DFT results

C-type indium metaphosphate (space group Cc) was studied in r2SCAN, where its K/μ equals 1.37, its longitudinal sound velocity equals 5.45 km/s, its shear wave velocity equals 3.31 km/s, its v<sub>m</sub> equals 3.66 km/s, its characteristic Debye temperature Θ equals 460 K and its theoretical minimum κ<sub>L</sub> equals 1.2 W/m-K.